three-Ga-backed N dangling-bond trap near Si$_{3}$N$_{4}$ on polar-face GaN, 0.8 Å into the GaN from interface 2, the N face, (000-1), of GaN against Si3N4, total charge +1, reaction: N-H + H on an anion → bare N + H2
functional: HISS + transition-state theory with a kT/h prefactor
remark: one path at one site in one model; more than one step, with one saddle converged; a lower spin state wasn't relaxed; not checked against measurements
log10 of the zero-point-corrected forward rate per second (at 125 °C): -60.5
log10 of the zero-point-corrected forward rate per second (at 400 °C): -30.3

P21/c HfO$_{2}$ with 12.5% of the cations replaced by In and 12.5% by Nb, relaxed lattice parameters and positions (zero stress), one Hf$_{24}$In$_{4}$Nb$_{4}$O$_{64}$ SQS, no configurational averaging
functional: DFT (LDA)
mean static permittivity (at fixed strain): 19.1
lowest principal static permittivity (at fixed strain): 15.3
middle principal static permittivity (at fixed strain): 20.3
highest principal static permittivity (at fixed strain): 21.7

hydrogen-terminated germanium (110) with one Ge-H bond per top-layer atom, etch step (*Ge)(*GeH)2GeH + HF(g) + H2O(g) → (*Ge)(*GeH)GeHF + *GeH2 + H2O(g) (HF breaking the Ge-Ge chain bond, with H2O as the proton's relay), supercell cross-section 1.36 nm²
functional: HSE06-D3(BJ)//r2SCAN+rVV10
remark: r2SCAN+rVV10 missed its lab check on barriers; a lower path may exist
activation barrier (from the adsorbed state): 2.25 eV
transition-state energy (relative to the separated reactants): 1.59 eV
reverse barrier (from the adsorbed products): 1.16 eV

surface reaction CH$_{3}$C(CH$_{2}$)(O)C(CH)CH$_{2}$_ads → CH$_{3}$C(CH)(O)C(CH)CH$_{2}$_ads + H_ads on single-crystal Ru(10$\bar{1}$1)
functional: RPBE//rev-vdW-DF2
activation barrier from the adsorbed reactant: 0.68 eV